When ErAu on 3C-SiC(110) is calculated with DFT-r2SCAN, the interfacial energy is 2.00 J/m².
When Au on AlGaN2(0001) is calculated with DFT-r2SCAN, the interfacial energy is 1.27 J/m².
We ran DFT-r2SCAN on ZrVSi on GaN(000-1) and found that its interfacial energy is 0.44 J/m².
When ZrIr2 on AlGaN2(000-1) is calculated with DFT-r2SCAN, the interfacial energy is 1.12 J/m².